First-principles data

We ran DD-PBE0 on HSE06 geometries on a defect pair of a Zn atom occupying an Al lattice site and a Zn atom occupying an Al lattice site in AlN (charge 0, spin 1, about Cs symmetry, nucleus: Al with 4 N at 1.87 to 1.90 Å, 1.87 Å from the atom with the most spin, mean of 2 alike) (remark: sensitive to the k-mesh) and found that its quadrupole coupling constant CQ(²⁷Al) is 4.33 MHz and its integrated spin magnetization in the atom's Voronoi volume is -0.002 electrons.